Simulation summary

Calculations on FeRhO3 (space group P63/mmc) with r2SCAN+U yield a maximum on-site magnetic moment of 3.71 μ_B, a saturation magnetization of 0.00 T and an energy advantage of parallel spin alignment over the best alternative arrangement of -264 meV per magnetic atom. With r2SCAN meta-GGA, we obtain for MnNi₃Al₂ (space group #123) (remark: the magnetic order is undecided) a maximum on-site magnetic moment of 3.74 μ_B, a saturation magnetization of 0.00 T, an absolute spin polarisation at the Fermi level of 0.00 % and an energy advantage of parallel spin alignment over the best alternative arrangement of -2 meV per magnetic atom. Calculations on monoclinic CrS with r2SCAN meta-GGA yield a maximum on-site magnetic moment of 3.31 μ_B, a saturation magnetization of 0.00 T and an energy advantage of parallel spin alignment over the best alternative arrangement of -103.8 meV per magnetic atom. When it is measured, the ordered moment is 3.4 μB (for Cr, 77 K). Calculations on CuTi2MoO6 (space group P-1) with r2SCAN+U yield a maximum on-site magnetic moment of 1.22 μ_B, a saturation magnetization of 0.29 T, an absolute spin polarisation at the Fermi level of 100 % and an energy advantage of parallel spin alignment over the best alternative arrangement of 7 meV per magnetic atom. Calculations on Ni₇Zn (space group #225) with DFT (PBEsol) yield a maximum on-site magnetic moment of 0.53 μ_B, a saturation magnetization of 0.45 T, an absolute spin polarisation at the Fermi level of 64 % and an energy advantage of parallel spin alignment over the best alternative arrangement of 24 meV per magnetic atom. With HSE06 hybrid DFT, we obtain for Ba₃Nb₂Tc₂O₁₂ (space group #224) a maximum on-site magnetic moment of 1.67 μ_B, a saturation magnetization of 0.00 T and an energy advantage of parallel spin alignment over the best alternative arrangement of -87 meV per magnetic atom. Calculations on NiFe2Cl6 (space group C2) with r2SCAN+U+rVV10 yield a maximum on-site magnetic moment of 3.60 μ_B, a saturation magnetization of 0.00 T and an energy advantage of parallel spin alignment over the best alternative arrangement of -1 meV per magnetic atom. Calculations on Ti2Nb3C (space group I4/mmm) with r2SCAN meta-GGA yield a maximum on-site magnetic moment of 0.84 μ_B, a saturation magnetization of 0.00 T, an absolute spin polarisation at the Fermi level of 0.00 % and an energy advantage of parallel spin alignment over the best alternative arrangement of -12 meV per magnetic atom. With r2SCAN meta-GGA, we obtain for Mn₃Al₂Si₄ (space group #63) a maximum on-site magnetic moment of 1.48 μ_B, a saturation magnetization of 0.00 T and an absolute spin polarisation at the Fermi level of 0.00 %. Calculations on CaCuMgVSe₄ (space group #160) with r2SCAN meta-GGA (remark: the magnetic order is undecided) yield a maximum on-site magnetic moment of 2.16 μ_B, a saturation magnetization of 0.15 T, an absolute spin polarisation at the Fermi level of 74 % and an energy advantage of parallel spin alignment over the best alternative arrangement of 0.0 meV per magnetic atom. With r2SCAN+U, we obtain for LaMnSnO5 (space group Pc) a maximum on-site magnetic moment of 3.35 μ_B, a saturation magnetization of 0.44 T and an energy advantage of parallel spin alignment over the best alternative arrangement of 0.8 meV per magnetic atom. Calculations on Fe6CoRh4Ga (space group Pmmm) with r2SCAN meta-GGA yield a maximum on-site magnetic moment of 3.31 μ_B, a saturation magnetization of 1.77 T, an absolute spin polarisation at the Fermi level of 0.00 % and an energy advantage of parallel spin alignment over the best alternative arrangement of 117.5 meV per magnetic atom.